Computed values

When intact adsorbed hexafluorobutadiene on Mo(110), with half a layer of O in threefold hollows (2×1) (coverage 0.89 per nm²) is calculated with r2SCAN on r2SCAN+rVV10 geometries (remark: a bond of the surface opens), the work function after adsorption is 5.55 eV.

We ran r2SCAN on r2SCAN+rVV10 geometries on the adsorbed product of the step C5H5* → C5H4* + H* (earlier: Cp is adsorbed alone) on bare Ru(0001) (coverage 0.99 per nm²) (remark: the product may have lower forms) and found that its work function after adsorption is 4.42 eV.

When intact adsorbed Si2H6 on clean NiAl(110) (coverage 1.08 per nm²) is calculated with r2SCAN on r2SCAN+rVV10 geometries (remark: partly dissociated, with a bond stretched by over 18%), the work function after adsorption is 4.61 eV.

We ran r2SCAN on r2SCAN+rVV10 geometries on intact adsorbed Si2H6 on clean Cu(111) surface (coverage 1.14 per nm²) (remark: partly dissociated, with a bond stretched by over 18%; at best metastable, as a reacted form is lower) and found that its work function after adsorption is 4.45 eV.

When intact adsorbed MoO2Cl2 on clean Ir(111) surface (coverage 0.98 per nm²) is calculated with r2SCAN on r2SCAN+rVV10 geometries (remark: partly dissociated, with a bond stretched by over 18%; at best metastable, as a reacted form is lower), the work function after adsorption is 5.81 eV.

When reacted PH3 (split into HP (on Rh) and 2 × H (on Rh)) on clean Rh(111) surface (coverage 1.01 per nm²) is calculated with r2SCAN on r2SCAN+rVV10 geometries (remark: other products may be lower), the work function after adsorption is 4.86 eV.